Calculated properties

Y2MnGa3 (space group P63/mmc, #194), (10-10)-oriented surface, t_film = 9.5 Å / HSEsol / magnetization M 0.64 μB per atom
Ta5W (space group Cmmm, #65), (010)-oriented surface, t_film = 6.9 Å / HSE06 / theoretical band gap E_g 0.00 eV
YNpSb2 (space group P4/mmm, #123) / GGA-PBEsol / elastic tensor component C12 86.40 GPa / elastic tensor component C13 7.12 GPa / elastic tensor component C33 187.6 GPa / elastic tensor component C44 17.36 GPa / largest single-site spin moment (m_max) 3.589 μ_B / polycrystalline Poisson's ratio ν (Hill average) 0.293
6R-TaSe2, S-on-Se substitution (site 2 of 4), substituted fraction x = 1/16 / LDA / N(E) within ~0.4 eV of E_F 0.527 states/eV per atom